Calculations on RbScS2 in R-3m with r2SCAN yield an rms vibrational amplitude of rubidium along a single axis at T = 298 K of 0.119 Å, an rms vibrational amplitude of scandium along a single axis at T = 298 K of 0.088 Å and an rms vibrational amplitude of sulfur along a single axis at T = 298 K of 0.089 Å.
With r2SCAN, we obtain for NaLuP2S6 in P-1 an rms vibrational amplitude of sodium along a single axis at T = 298 K of 0.200 Å, an rms vibrational amplitude of lutetium along a single axis at T = 298 K of 0.125 Å, an rms vibrational amplitude of phosphorus along a single axis at T = 298 K of 0.106 Å and an rms vibrational amplitude of sulfur along a single axis at T = 298 K of 0.128 Å.
With r2SCAN, we obtain for Ba2NiN2 in I4/mmm an rms vibrational amplitude of barium along a single axis at T = 298 K of 0.097 Å, an rms vibrational amplitude of nickel along a single axis at T = 298 K of 0.092 Å and an rms vibrational amplitude of nitrogen along a single axis at T = 298 K of 0.113 Å.
With r2SCAN, we obtain for θ-TaN in P-6m2 an rms vibrational amplitude of tantalum along a single axis at T = 298 K of 0.037 Å and an rms vibrational amplitude of nitrogen along a single axis at T = 298 K of 0.054 Å.